Calculated properties

## rhombohedral BaTiO3 (space group R3m, rhombohedral), point defect Mn_Ba
r2SCAN with HSE06 band edges results
remark: a further charge may be stable; this method missed its lab check
most positive thermodynamically stable charge state: 4 e

## monoclinic ZrO2 (space group P21/c), Pd on Zr's site, net spin 1 μB at charge -3 and 0 μB at charge -4
r2SCAN meta-GGA results
remark: it has rearranged away from the named sites; this method missed its lab check
ε(-3/-4) − E_v: 3.69 eV
E_c − ε(-3/-4): 0.46 eV